{"formula": "VPt9Sn2", "sg": "No. 123", "xc": "r2SCAN meta-GGA", "Fermi-level DOS including spin-orbit effects [per eV per atom]": 0.41}
{"formula": "Ti3W", "sg": "No. 63", "xc": "r2SCAN meta-GGA", "Fermi-level DOS including spin-orbit effects [per eV per atom]": 1.41, "E_coh with spin-orbit coupling [eV atom⁻¹]": 5.30}
{"formula": "USiAsO", "sg": "No. 59", "xc": "r2SCAN meta-GGA", "Fermi-level DOS including spin-orbit effects [per eV per atom]": 0.33}
{"formula": "LaFeIrSi2", "sg": "No. 119", "xc": "r2SCAN meta-GGA", "Fermi-level DOS including spin-orbit effects [per eV per atom]": 0.60, "E_coh with spin-orbit coupling [eV atom⁻¹]": 5.62}
{"formula": "RhPt2Sn4", "sg": "No. 12", "xc": "r2SCAN meta-GGA", "Fermi-level DOS including spin-orbit effects [per eV per atom]": 0.32}
{"formula": "Sr2AuUS5", "sg": "No. 36", "xc": "r2SCAN meta-GGA", "Fermi-level DOS including spin-orbit effects [per eV per atom]": 0.36}
{"formula": "SrPd2GaSn", "sg": "No. 129", "xc": "r2SCAN meta-GGA", "Fermi-level DOS including spin-orbit effects [per eV per atom]": 0.54}
{"formula": "Sc3Co2Pt", "sg": "No. 123", "xc": "r2SCAN meta-GGA", "Fermi-level DOS including spin-orbit effects [per eV per atom]": 0.35, "E_coh with spin-orbit coupling [eV atom⁻¹]": 5.06}
{"formula": "CaMo6Te8", "sg": "R-3", "xc": "r2SCAN+rVV10", "Fermi-level DOS including spin-orbit effects [per eV per atom]": 0.37}
{"formula": "MnAu3Ga", "sg": "No. 63", "xc": "r2SCAN meta-GGA", "Fermi-level DOS including spin-orbit effects [per eV per atom]": 0.23}
{"formula": "Ca2Pt3AgGe4", "sg": "No. 115", "xc": "r2SCAN meta-GGA", "Fermi-level DOS including spin-orbit effects [per eV per atom]": 0.38}
{"formula": "La5Sn13", "sg": "No. 71", "xc": "r2SCAN meta-GGA", "Fermi-level DOS including spin-orbit effects [per eV per atom]": 0.38}
{"formula": "Sr2IrAgC", "sg": "No. 123", "xc": "r2SCAN meta-GGA", "Fermi-level DOS including spin-orbit effects [per eV per atom]": 0.35}
{"formula": "Pd4Pt5Zn2", "sg": "C2/m", "xc": "r2SCAN meta-GGA", "Fermi-level DOS including spin-orbit effects [per eV per atom]": 1.02}
{"formula": "Y5AuZn4", "sg": "No. 123", "xc": "r2SCAN meta-GGA", "Fermi-level DOS including spin-orbit effects [per eV per atom]": 0.82}
{"formula": "WCr4Ru", "sg": "No. 216", "xc": "r2SCAN meta-GGA", "Fermi-level DOS including spin-orbit effects [per eV per atom]": 0.79, "E_coh with spin-orbit coupling [eV atom⁻¹]": 4.33}
{"formula": "Ta2WMo6", "sg": "No. 12", "xc": "r2SCAN meta-GGA", "Fermi-level DOS including spin-orbit effects [per eV per atom]": 0.45}
{"formula": "Ba3Au4Zn7", "sg": "No. 12", "xc": "r2SCAN meta-GGA", "Fermi-level DOS including spin-orbit effects [per eV per atom]": 0.40}
{"formula": "BaAgSn2S4", "sg": "Cmcm", "xc": "r2SCAN+rVV10", "Fermi-level DOS including spin-orbit effects [per eV per atom]": 0.36}
{"formula": "Li4Pt2PbSn", "sg": "P-4m2", "xc": "r2SCAN meta-GGA", "Fermi-level DOS including spin-orbit effects [per eV per atom]": 0.33}
{"formula": "ordered YNi2Sn0.5Ge1.5", "sg": "No. 115", "xc": "r2SCAN meta-GGA", "Fermi-level DOS including spin-orbit effects [per eV per atom]": 0.55}
{"formula": "Ba4Ir2CuZn", "sg": "No. 187", "xc": "r2SCAN+rVV10", "Fermi-level DOS including spin-orbit effects [per eV per atom]": 0.69}
{"formula": "PuSb", "sg": "No. 123", "xc": "r2SCAN+rVV10", "Fermi-level DOS including spin-orbit effects [per eV per atom]": 1.49}
{"formula": "Pd13Tl9", "sg": "No. 164", "xc": "r2SCAN meta-GGA", "Fermi-level DOS including spin-orbit effects [per eV per atom]": 0.32}